At the r²SCAN level, Ra2PbO4 (space group I4/mmm, no. 139) shows an average electron effective mass of 0.41 m_0.